DFT results

Task: estimate the PBEsol on r2SCAN geometries result for vacancy-assisted chromium migration in hafnium(IV) carbide in Fm-3m (Hf sublattice, paired with V_Hf, rich limits at the elemental references or the onset of spontaneous vacancy formation, other compounds not considered) (remark: the same calculation in r2SCAN missed its lab check; a lower path may be missing; diffusion in real samples may be far faster).
Answer: activation energy for diffusion including vacancy formation in the hafnium-rich limit 11.98 eV and activation energy for diffusion including vacancy formation in the carbon-rich limit 10.77 eV